DFT results

We ran r2SCAN+rVV10 on amorphous B64Si19Al17 oxynitride with 5% N (remark: a learned potential made the glass) and found that its mean Born charge (Al) is 2.74 e, its mean Born charge (B) is 2.19 e, its mean Born charge (N) is -1.84 e, its mean Born charge (O) is -1.58 e and its mean Born charge (Si) is 3.21 e. We ran r2SCAN+rVV10 on amorphous Zr0.53Sr0.47O1.17N0.24 (remark: a learned potential made the glass) and found that its mean Born charge (N) is -2.98 e, its mean Born charge (O) is -2.43 e, its mean Born charge (Sr) is 2.52 e and its mean Born charge (Zr) is 4.48 e. When amorphous Al0.89Ba0.11O0.678N0.511 is calculated with r2SCAN+rVV10 (remark: a learned potential made the glass), the mean Born charge (Al) is 2.58 e, the mean Born charge (Ba) is 2.72 e, the mean Born charge (N) is -2.35 e and the mean Born charge (O) is -2.06 e. When amorphous Ge25Si25Te50 (at.%) is calculated with r2SCAN+rVV10 (remark: a learned potential made the glass), the mean Born charge (Ge) is 1.58 e, the mean Born charge (Si) is 1.19 e and the mean Born charge (Te) is -1.39 e. We ran r2SCAN+rVV10 on amorphous (HfO2)0.644(Al2O3)0.13(MgO)0.226 (remark: a learned potential made the glass) and found that its mean Born charge (Al) is 2.91 e, its mean Born charge (Hf) is 4.76 e, its mean Born charge (Mg) is 2.15 e and its mean Born charge (O) is -2.27 e. We ran r2SCAN+rVV10 on amorphous Si oxynitride with 17% N (remark: a learned potential made the glass; the cells have voids) and found that its mean Born charge (N) is -1.98 e, its mean Born charge (O) is -1.68 e and its mean Born charge (Si) is 3.20 e. We ran r2SCAN+rVV10 on amorphous Si40Al36La24 oxide (remark: a learned potential made the glass) and found that its mean Born charge (Al) is 2.73 e, its mean Born charge (La) is 3.95 e, its mean Born charge (O) is -1.88 e and its mean Born charge (Si) is 3.19 e. When amorphous Si86B14 oxide is calculated with r2SCAN+rVV10 (remark: a learned potential made the glass), the mean Born charge (B) is 2.19 e, the mean Born charge (O) is -1.58 e and the mean Born charge (Si) is 3.19 e. When amorphous Si91B9 oxynitride with 90% N is calculated with r2SCAN+rVV10 (remark: a learned potential made the glass), the mean Born charge (B) is 2.07 e, the mean Born charge (N) is -2.40 e, the mean Born charge (O) is -2.06 e and the mean Born charge (Si) is 3.31 e. We ran r2SCAN+rVV10 on amorphous (SiO2)0.667(Al2O3)0.193(B2O3)0.14 (remark: a learned potential made the glass) and found that its mean Born charge (Al) is 2.67 e, its mean Born charge (B) is 2.20 e, its mean Born charge (O) is -1.61 e and its mean Born charge (Si) is 3.16 e. When amorphous As47Te53 is calculated with r2SCAN+rVV10 (remark: a learned potential made the glass), the mean Born charge (As) is 0.76 e and the mean Born charge (Te) is -0.68 e. We ran r2SCAN+rVV10 on amorphous (TiO2)0.575(Ta2O5)0.149(ZrO2)0.276 (remark: a learned potential made the glass) and found that its mean Born charge (O) is -2.58 e, its mean Born charge (Ta) is 6.15 e, its mean Born charge (Ti) is 5.09 e and its mean Born charge (Zr) is 5.49 e. We ran r2SCAN+rVV10 on amorphous (SiO2)0.459(TiO2)0.365(Nb2O5)0.176 (remark: a learned potential made the glass) and found that its mean Born charge (Nb) is 5.70 e, its mean Born charge (O) is -2.15 e, its mean Born charge (Si) is 3.86 e and its mean Born charge (Ti) is 4.57 e. We ran r2SCAN+rVV10 on amorphous (SiO2)0.936(B2O3)0.064 (remark: a learned potential made the glass; the cells have voids) and found that its mean Born charge (B) is 2.18 e, its mean Born charge (O) is -1.57 e and its mean Born charge (Si) is 3.17 e. We ran r2SCAN+rVV10 on amorphous (La2O3)0.333(TiO2)0.667 (remark: a learned potential made the glass) and found that its mean Born charge (La) is 4.31 e, its mean Born charge (O) is -2.53 e and its mean Born charge (Ti) is 4.55 e. When amorphous (Al2O3)0.653(SrO)0.347 is calculated with r2SCAN+rVV10 (remark: a learned potential made the glass), the mean Born charge (Al) is 2.61 e, the mean Born charge (O) is -1.85 e and the mean Born charge (Sr) is 2.43 e. When amorphous Si0.51Al0.49O1.457N0.199 is calculated with r2SCAN+rVV10 (remark: a learned potential made the glass), the mean Born charge (Al) is 2.73 e, the mean Born charge (N) is -2.03 e, the mean Born charge (O) is -1.75 e and the mean Born charge (Si) is 3.17 e. We ran r2SCAN+rVV10 on amorphous (ZrO2)0.571(HfO2)0.286(Y2O3)0.143 (remark: a learned potential made the glass) and found that its mean Born charge (Hf) is 4.94 e, its mean Born charge (O) is -2.53 e, its mean Born charge (Y) is 3.90 e and its mean Born charge (Zr) is 5.05 e. When amorphous (SnO2)0.571(GeO2)0.33(In2O3)0.099 is calculated with r2SCAN+rVV10 (remark: a learned potential made the glass), the mean Born charge (Ge) is 3.69 e, the mean Born charge (In) is 3.44 e, the mean Born charge (O) is -2.02 e and the mean Born charge (Sn) is 4.10 e. When amorphous Zr53Ba47 oxynitride with 30% N is calculated with r2SCAN+rVV10 (remark: a learned potential made the glass), the mean Born charge (Ba) is 2.77 e, the mean Born charge (N) is -3.03 e, the mean Born charge (O) is -2.56 e and the mean Born charge (Zr) is 4.32 e. When amorphous Ge47S53 is calculated with r2SCAN+rVV10 (remark: a learned potential made the glass), the mean Born charge (Ge) is 2.28 e and the mean Born charge (S) is -2.02 e. When amorphous Hf0.54Al0.23Si0.23O0.754N0.754 is calculated with r2SCAN+rVV10 (remark: a learned potential made the glass), the mean Born charge (Al) is 2.89 e, the mean Born charge (Hf) is 4.69 e, the mean Born charge (N) is -2.83 e, the mean Born charge (O) is -2.41 e and the mean Born charge (Si) is 3.32 e. We ran r2SCAN+rVV10 on amorphous Si58B42 oxynitride with 47% N (remark: a learned potential made the glass) and found that its mean Born charge (B) is 2.04 e, its mean Born charge (N) is -2.05 e, its mean Born charge (O) is -1.76 e and its mean Born charge (Si) is 3.24 e. We ran r2SCAN+rVV10 on amorphous (SiO2)0.711(BaO)0.258(Al2O3)0.031 (remark: a learned potential made the glass) and found that its mean Born charge (Al) is 2.61 e, its mean Born charge (Ba) is 2.57 e, its mean Born charge (O) is -1.71 e and its mean Born charge (Si) is 3.11 e. We ran r2SCAN+rVV10 on amorphous Si0.75Sr0.25O0.433N0.878 (remark: a learned potential made the glass) and found that its mean Born charge (N) is -2.33 e, its mean Born charge (O) is -2.00 e, its mean Born charge (Si) is 3.05 e and its mean Born charge (Sr) is 2.52 e. When amorphous Ge26As5Sb13Se56 is calculated with r2SCAN+rVV10 (remark: a learned potential made the glass), the mean Born charge (As) is 0.43 e, the mean Born charge (Ge) is 2.22 e, the mean Born charge (Sb) is 2.67 e and the mean Born charge (Se) is -1.72 e. When amorphous SiO1.556N0.296 is calculated with r2SCAN+rVV10 (remark: a learned potential made the glass; the cells have voids), the mean Born charge (N) is -1.96 e, the mean Born charge (O) is -1.68 e and the mean Born charge (Si) is 3.20 e. We ran r2SCAN+rVV10 on amorphous As50Te16Se34 (remark: a learned potential made the glass) and found that its mean Born charge (As) is 1.01 e, its mean Born charge (Se) is -1.26 e and its mean Born charge (Te) is -0.53 e. We ran r2SCAN+rVV10 on amorphous (HfO2)0.67(ZrO2)0.231(La2O3)0.099 (remark: a learned potential made the glass) and found that its mean Born charge (Hf) is 4.94 e, its mean Born charge (La) is 4.29 e, its mean Born charge (O) is -2.54 e and its mean Born charge (Zr) is 5.07 e. When amorphous Si0.65Ca0.24Al0.11O0.906N0.532 is calculated with r2SCAN+rVV10 (remark: a learned potential made the glass), the mean Born charge (Al) is 2.78 e, the mean Born charge (Ca) is 2.42 e, the mean Born charge (N) is -2.22 e, the mean Born charge (O) is -1.91 e and the mean Born charge (Si) is 3.13 e. We ran r2SCAN+rVV10 on amorphous (SiO2)0.785(La2O3)0.105(SrO)0.11 (remark: a learned potential made the glass) and found that its mean Born charge (La) is 3.84 e, its mean Born charge (O) is -1.81 e, its mean Born charge (Si) is 3.23 e and its mean Born charge (Sr) is 2.46 e. When amorphous Ta80Bi20 oxide is calculated with r2SCAN+rVV10 (remark: a learned potential made the glass), the mean Born charge (Bi) is 4.45 e, the mean Born charge (O) is -2.54 e and the mean Born charge (Ta) is 6.21 e.